Compound  Symmetry  Case  Method  Remark  Result
ordered AlP₀.₆As₀.₄  #44  (100)-oriented surface, 5.9 Å thin film  PBE+D3(BJ)  -  EA 5.04 eV
zirconium dioxide (ZrO₂)  #29  (100)-oriented surface, 10.6 Å thin film  PBE  -  average nearest-neighbor distance ⟨d_NN⟩ 2.023 Å; extent of the slab's atomic coordinates along the surface normal 10.26 Å; smallest interatomic separation 1.984 Å
HfZrVN₃  #156  Ti on the Zr site, sublattice concentration 1/4  SCAN  doubtful: it includes the strain energy of another functional's geometry  substitution energy E_sub -0.42 eV
In₆Al₂SbAs₇  #38  -  PBE  -  calculated density 5.005 g/cm³; average nearest-neighbor distance ⟨d_NN⟩ 2.594 Å; unit cell dimension a 8.652 Å; unit cell dimension b 8.683 Å; lattice constant c 12.27 Å; average nearest-neighbor distance around Sb (CN = 4) 2.750 Å